Simulation summary

an O vacancy near the interface of amorphous ZrO2 on amorphous Al2O3, 0.6 Å into the amorphous ZrO2 from interface 1, at a site bonded to 3 Zr by r2SCAN (remark: one site in one model; shallow levels aren't counted; a lower structure may be missing) => stable defect charge at EF − EV = 0, with EV that of a-ZrO₂ 2 e, q at EF = E_CBM of amorphous ZrO₂ 0.00 e
V_O near the a-ZrO₂/a-SiO₂ interface, layer: amorphous ZrO₂, distance from interface 2: 4.0 Å, bonded atoms: 3 Zr by HSE06 (remark: one site in one model; shallow levels aren't counted; a nearby site is lower; a lower state of another sort isn't counted; a charge that is stable in HSE06 wasn't tried in r2SCAN; a lower structure may be missing) => stable defect charge at EF − EV = 0, with EV that of a-ZrO₂ 2 e, q at EF = E_CBM of amorphous ZrO₂ -1 e